First-principles data

With GGA-PBE, we obtain for the PdPb2 (101) surface (space group I4/mcm) (6.8 Å film) an average nearest-neighbour interatomic distance of 2.837 Å, a separation of the film's two opposite outermost atomic planes of 5.023 Å and a shortest nearest-neighbor distance of 2.786 Å. Calculations on the RbGeCl3 (100) surface (space group P21/m) (21.9 Å film) with GGA-PBEsol yield an average nearest-neighbour interatomic distance of 2.522 Å, a separation of the film's two opposite outermost atomic planes of 20.20 Å and a shortest nearest-neighbor distance of 2.309 Å. Calculations on the (110) surface of FePt2Hg (space group P4/mmm) (6.1 Å film) with GGA-PBE yield an average nearest-neighbour interatomic distance of 2.673 Å, a separation of the film's two opposite outermost atomic planes of 5.068 Å and a shortest nearest-neighbor distance of 2.557 Å. Calculations on the (001) surface of rock-salt HfN (space group Fm-3m) (13.5 Å film) with GGA-PBEsol yield an average nearest-neighbour interatomic distance of 2.195 Å, a separation of the film's two opposite outermost atomic planes of 11.37 Å and a shortest nearest-neighbor distance of 2.106 Å. Calculations on a (10-10) film of Ti (about 13 Å thick, with Ag for the outermost Ti) with GGA-PBE yield an average nearest-neighbour interatomic distance of 2.842 Å, a thickness between the outermost atoms of 10.92 Å and a separation between a replacement atom and the closest atom in the rest of the thin film of 2.904 Å. With GGA-PBEsol, we obtain for the Ni3Te2 (010) surface (space group P21/m) (7.5 Å film) an average nearest-neighbour interatomic distance of 2.426 Å, a separation of the film's two opposite outermost atomic planes of 6.070 Å and a shortest nearest-neighbor distance of 2.393 Å. With GGA-PBE, we obtain for a free-standing 2D crystal of Mo3Te4Se2 an average nearest-neighbour interatomic distance of 2.630 Å, a thickness between the outermost atoms of 3.784 Å, a length of lattice vector a of 6.012 Å, an average distance between Te and its 3 nearest neighbours of 2.736 Å and an average distance between Se and its 3 nearest neighbours of 2.546 Å. Calculations on the zinc-blende InN (110) surface (7.1 Å film) with r²SCAN yield an average nearest-neighbour interatomic distance of 2.109 Å, a separation of the film's two opposite outermost atomic planes of 5.388 Å and a shortest nearest-neighbor distance of 2.066 Å. Calculations on the KNi2Se2 (100) surface (space group I4/mmm) (5.8 Å film) with GGA-PBEsol yield an average nearest-neighbour interatomic distance of 2.473 Å, a separation of the film's two opposite outermost atomic planes of 4.366 Å and a shortest nearest-neighbor distance of 2.215 Å. With GGA-PBEsol, we obtain for the (010) surface of Ti2CSi (space group Pmc21) (4.7 Å film) an average nearest-neighbour interatomic distance of 2.176 Å, a separation of the film's two opposite outermost atomic planes of 3.864 Å and a shortest nearest-neighbor distance of 2.116 Å. Calculations on the PtNiAl2 (100) surface (space group Pmn21) (8.3 Å film) with GGA-PBE yield an average nearest-neighbour interatomic distance of 2.493 Å, a separation of the film's two opposite outermost atomic planes of 6.186 Å and a shortest nearest-neighbor distance of 2.456 Å. Calculations on the hexagonal GaP (11-20) surface (5.7 Å film) with GGA-PBEsol yield an average nearest-neighbour interatomic distance of 2.326 Å, a separation of the film's two opposite outermost atomic planes of 4.212 Å and a shortest nearest-neighbor distance of 2.299 Å. With GGA-PBE, we obtain for a free-standing 2D crystal of SbAs3P3I3 an average nearest-neighbour interatomic distance of 2.590 Å, a thickness between the outermost atoms of 6.210 Å, a length of lattice vector a of 3.679 Å, a unit-cell parameter b of 9.420 Å, an average distance between As and its 3 nearest neighbours of 2.438 Å and an average distance between Sb and its 3 nearest neighbours of 2.919 Å. Calculations on the ZrSiSe (100) surface (space group P4/nmm) (3.6 Å film) with r²SCAN yield an average nearest-neighbour interatomic distance of 2.538 Å, a separation of the film's two opposite outermost atomic planes of 3.245 Å and a shortest nearest-neighbor distance of 2.306 Å. Calculations on the ordered Hf0.5Ti0.5O2 (010) surface (space group P21212) (5.1 Å film) with r²SCAN yield an average nearest-neighbour interatomic distance of 1.861 Å, a separation of the film's two opposite outermost atomic planes of 4.082 Å and a shortest nearest-neighbor distance of 1.798 Å. With GGA-PBEsol, we obtain for the CaF2-type PtAl2 (110) surface (10.4 Å film) an average nearest-neighbour interatomic distance of 2.516 Å, a separation of the film's two opposite outermost atomic planes of 8.197 Å and a shortest nearest-neighbor distance of 2.505 Å.